Computed values

- Hg2STe in I-42d, (110) surface, 8.8 Å film: N12-SX electron affinity 3.99 eV
- VRh in P2/m, (001) surface, 19.5 Å film: mBEEF (remark: doubtful: it includes the strain energy of another functional's geometry) surface energy 2.54 J/m²
- Pt3NiCuAl3 in R3: DFT-PBEsol density of states within about 0.4 eV of the Fermi level 0.426 states/eV per atom
- AlNbO4 in I41md: DFT-r2SCAN energy of formation -3.04 eV per atom